DFT results

According to r2SCAN+rVV10, the band of the antisymmetric N-H stretch of NH2 bonded to Si (the higher in wavenumber of 2 such; one mode per cell) at the reacting site before the step N-H* + HfCl4 → N-HfCl3* + HCl on a-Si$_{3}$N$_{4}$ with 4.3 NH$_{2}$ sites/nm² and 4.3 NH sites/nm² (1.2 nm² cell) (remark: such values missed their lab check in r2SCAN+rVV10; one small patch, and a learned potential made the glass) has a harmonic wavenumber of 3603 cm-1, an anharmonic wavenumber (Morse estimate) of 3444 cm-1 and a harmonic wavenumber with D in place of H of 2656 cm-1.

According to r2SCAN, Rh (Fm-3m) (under a constant hydrostatic pressure of 4 GPa, in tension along [111], other stresses relaxed, stress and strain counted from the hydrostatic state) (remark: run without spin, though a magnetic state lies lower at the highest stress; past the first instability in r2SCAN) has a true tensile stress (at 10% tensile strain) of 34.4 GPa, a true tensile stress (at 12.5% tensile strain) of 38.3 GPa, a true tensile stress (at 15% tensile strain) of 40.8 GPa, a true tensile stress (at 17.5% tensile strain) of 42.4 GPa, a true tensile stress (at 20% tensile strain) of 43.1 GPa and a true tensile stress (at 22.5% tensile strain) of 43.2 GPa.

At the HSE06 level, an O vacancy paired with P at the Si position in hafnon (HfSiO$_{4}$) (charge 0, spin 1/2, about Cs symmetry, nucleus: Hf with 7 O at 2.11 to 2.28 Å, 3.58 Å from the atom with the most spin) (remark: hardly checked against measurements for such a metal; this charge is never the stable one; the orbital term is left out, and may be large; the isotropic part lacks core polarization) shows a principal ¹⁷⁷Hf hyperfine value (smallest in size) of 63.5 MHz, a principal ¹⁷⁷Hf hyperfine value (middle in size) of 74.8 MHz and a principal ¹⁷⁷Hf hyperfine value (largest in size) of 91.1 MHz.

According to PBEsol, the band of the bend of CH bonded to two C and Ru (mixed with the C-C stretch of CH bonded to two C and Ru; the highest in wavenumber of 6 such; 2 modes per cell) at the reacting site after the step RuCp2 → C10H9Ru* + H* (RuCp2 dissociates at a C-H bond of a ring) on bare Ru(0001) (1.0 nm² cell) (remark: such values missed their lab check in r2SCAN+rVV10; the product may have lower forms) has a harmonic wavenumber (intensity-weighted mean) of 1394 cm-1.

At the PBE0-D3(BJ) on r2SCAN+rVV10 geometries level, the reaction In-O + CH3OH → In-OCH3 + H-O of one molecule with one In-O bond in amorphous-phase In$_{2}$O$_{3}$ (at one 2.23 Å bond picked for a low transition state, with the attacked In bonded to 5 O, and the leaving O to 4 In at angles of 95°, 109° and 111° to the bond) (remark: a learned potential made the glass) shows a theoretical gap of the cell at Γ (before the molecule comes) of 2.79 eV.

At the RPBE on rescaled r2SCAN geometries level, fluorine trapped by the titanium vacancy in TiB$_{2}$ (P6/mmm) (F next to 1 B, including the vacancy's formation, F taken from F2 gas, removed Ti referred to the pure element) (remark: not checked against measurements) shows a solution energy (without zero-point energy) of 6.02 eV and a solution energy (with zero-point energy from r2SCAN) of 6.06 eV.

At the r2SCAN+rVV10 level, the reaction Ga(CH3)3(g) → Ga(CH3)2* + CH3* (dissociative adsorption; Ga(CH3)2 goes to the Sb atom and CH3 to the Al atom) at two bonded surface atoms (bare Al and bare Sb) on unpassivated clean AlSb(110) surface (1.61 nm² cell) shows a length of the new Ga-Sb bond in the product of 2.62 Å and a length of the new C-Al bond in the product of 1.96 Å.

At the HSE06 ΔSCF level, an added S atom (bonded to 2 Si at 2.15 to 2.18 Å with an angle of 89°; 0.7 Å into the amorphous SiO2 from the interface) at a Si dangling bond (backed by three Si, a model of the Pb1 centre) with added S (charge +1; at the interface) in a stack of SiO$_{2}$ on (001) silicon (remark: atoms' shifts narrowly missed their lab check; one small model of the interface) shows a core-level S 2p3/2 binding energy (from the valence band maximum of Si, calibrated to one measured line) of 161.62 eV.

According to LAK on r2SCAN geometries, a Zn atom (bonded to 5 O at 2.00 to 2.48 Å) in amorphous In-Ga-Zn-O (In:Ga:Zn = 5:1:3) (defect-free, quenched sample 6) (remark: such values missed their lab check; a learned potential made the glass) has a quadrupole coupling C_Q of ⁶⁷Zn of 9.9 MHz.

At the harmonic transition-state theory on RPBE//rev-vdW-DF2 level, the reaction SiH3N(CH3)2* → N(CH3)2* + SiH3* on Si-terminated tetragonal MoSi2(112) precovered with 4.0 N(CH3)2 per nm² (1.24 nm² cell) (remark: the surface itself rearranges; DFT didn't follow the whole path; may be too fast, as any rise to the separated fragments isn't counted) shows a log10 of the reaction probability per collision from the gas (300 °C, if the layer doesn't block it) of -38.0.

According to HSE06 on r2SCAN+rVV10 geometries, Gd-substituted m-phase HfO$_{2}$ (P21/c) with a Gd cation fraction of 12.5% and a compensating O-vacancy fraction of 3.12% (clamped to the polar phase's (001) plane at +2% biaxial strain, in its own lowest orientation, one quasi-random Hf28Gd4O62 cell) (remark: not checked against measurements; 4f levels left out) has a highest filled level relative to the polar Pca21 film's (aligned at the anions) of 0.04 eV and a lowest empty level relative to the polar Pca21 film's (aligned at the anions) of -0.01 eV.

According to HSE06, Er on Zr's site in ZrO2 (P42/nmc) (remark: the host's gap may be too narrow; not checked against measurements; 4f levels left out) has a transition level above valence band (+1/-1) of 1.52 eV and a transition level below conduction band (+1/-1) of 4.18 eV.